Simulation summary

Q: What does r2SCANh give for BeTiO3 (beryllium titanate) in R-3?
A: The cell volume per atom is 10 A^3/atom.

Task: estimate the DFT (r2SCAN) result for Hf4C3N in Pm-3m.
Answer: 300 K resistivity of 8-nm-wide square nanowires calculated with the r²SCAN functional 26.8 μΩ·cm

Q: What does DFT (r2SCAN) give for K2Tl2Al3Si3O12Cl in P23?
A: The magnetization M is 0.0 μB/atom.

Task: estimate the DFT (r2SCAN) result for NaNb2CN2 in P6_3/mmc.
Answer: magnetization M 0.0 μB/atom

Task: estimate the DFT (r2SCAN) result for NiBe3 in Pm-3m.
Answer: cell volume per atom 8 A^3/atom

Q: What does DFT (r2SCAN) give for MgNb6O16 in P1 (temperature: 300)?
A: The lattice thermal conductivity along the most conductive direction at 300 K (BTE, r2SCAN) is 3.70 W/mK, the average lattice thermal conductivity κ_L at 300 K without isotope scattering (Boltzmann transport equation, r2SCAN) is 3.48 W/mK, the r2SCAN BTE 4ph share of heat-carrying phonon scattering at T = 300 K is 7.9 %, the mean free path above which phonons carry half of the heat at 300 K (Boltzmann transport, r²SCAN) is 13.0 nm, the κ_L along a at 300 K (BTE, r2SCAN) is 3.65 W/mK and the κ_lat,b (300 K, BTE, r2SCAN) is 3.58 W/mK.

Q: What does r2SCAN with independent particles and HSE06's gap, where absorption reaches 1 per μm give for KUS3 in Pnma (remark: 0.40 eV above the gap)?
A: The threshold energy hν for an absorption coefficient of 1 per micron is 2.53 eV.

Q: What does r2SCAN+rVV10 give for the (20-1) facet of Na4Pd2TeSe2S in Cm?
A: The surface energy σ is 0.5 J/m².

Q: What does DFT (r2SCAN) give for K2LiAsO4 in P21?
A: The cell volume per atom is 15 A^3/atom.

Q: What does r2SCAN+rVV10 give for HfOS (hafnium oxysulfide) in C2/m?
A: The cell volume per atom is 15 A^3/atom.

Q: What does DFT (r2SCAN) give for the (100) facet of Si5As2 in Cmcm?
A: The surface energy σ is 0.9 J/m².

Q: What does DFT (r2SCAN) give for ScTaO4 (scandium orthotantalate) in P2_1/c?
A: The static dielectric constant is 64.

Q: What does a symmetry test for polarity (on r2SCAN's structure) give for hexagonal zinc metatitanate?
A: The theoretical polarization switching field is 0 MV/cm.

Q: What does linear response in r2SCAN give for TiAl7 in P4/mmm (spin-orbit: if heavy)?
A: The electron-phonon coupling constant is 0.60.

Q: What does DFT (r2SCAN) give for KNaNbOF5 in Pna2_1?
A: The hydrostatic piezoelectric charge coefficient is 3.5 pC/N, the max. piezoelectric shear coefficient d_shear is 9.0 pC/N and the largest squared coupling factor of the thickness-shear mode is 1.6 %.

Task: estimate the DFT (r2SCAN) result for Li2BaMg4 in I4/mmm.
Answer: second-highest principal plasma energy divided by the highest 0.86, solar absorption efficiency of a flat surface 28 %, luminous transmittance in daylight (10 nm film) 29 %, plasmonic figure of merit −ε′/ε″ at 350 nm 1.64, reflectance R at λ = 350 nm 68 % and reflectivity difference ΔR between polarisations at λ = 350 nm 7 points

Q: What does Meep, on r2SCAN with the gap of HSE06 give for tetragonal PbTiO3 in P4mm?
A: The WGP extinction ratio at 248 nm is 23.7 dB and the wire-grid polarizer transmittance at 248 nm is 41 %.

Task: estimate the linear response in r2SCAN result for Ti3TcZn in I4mm (spin-orbit: if heavy).
Answer: electron-phonon coupling constant 0.53

Task: estimate the DFT (r2SCAN) result for the (331) facet of CuBe2 in Fd-3m.
Answer: surface energy σ 2.6 J/m²

Task: estimate the DFT (r2SCAN) result for TiNi (titanium nickelide) in Fd-3m (without spin polarization).
Answer: calculated density 6.56 g cm⁻³, cohesive energy E_c 5.00 eV atom⁻¹ and Fermi-level density of states 0.824 per eV per atom
Experimentally, TiNi (phase not stated) has a density of 6.45 g/cm³ (55-Nitinol, near-equiatomic).

Task: estimate the r2SCAN+U result for Ca4CrIrV2O12 in P-1.
Answer: bulk modulus 198 GPa

Q: What does HSEsol give for HgBe4Te5 in I-4?
A: The static dielectric constant is 10.

Task: estimate the DFT (r2SCAN) result for Ta9Nb4O10 in P4/mmm.
Answer: G-modulus 120 GPa and elastic modulus 312 GPa

Q: What does DFT (r2SCAN) give for the (10-13) facet of HfTaB4 in P6/mmm?
A: The WF is 4.2 eV.